First-principles data

At the r²SCAN level, a V$_\text{Cu}^{0}$ center in KCu$_7$S$_4$ (space group No. 1) (Cu-rich chemical potentials) shows a formation energy E$_f$ of -0.47 eV.
According to r²SCAN, Rh$_4$CdZnTe$_2$ (space group No. 139) has a bulk modulus B of 41 GPa.
At the r²SCAN+rVV10 level, ZnBeSi2N4 (space group Pc) shows a volume per atom of 9.2 A^3/atom.
At the r²SCAN level, the (210) surface of PrNiGa (space group No. 62) (non-spin-polarized) shows a work function of 3.36 eV.
According to r²SCAN+U, CaCeAlGeO$_6$ (space group No. 146) (remark: the magnetic order is undecided) has a maximum local moment m$_{max}$ of 0.94 Bohr magnetons, a spontaneous magnetization of 0.11 T and a lowest energy among non-FM spin configurations, referenced to FM of 0.0 meV per magnetic atom.
According to HSE06, Ba2ZrTiO6 (space group R-3m) has a net spin moment of 0.00 μB/atom.
At the r²SCAN level, the (10$\bar{1}$4) surface of LuAlF$_6$ (space group No. 148) shows a γ$_{surf}$ of 1.00 J m⁻².
According to HSE06, CuZnPS$_4$ (space group No. 82) has a computed bandgap of 3.23 eV.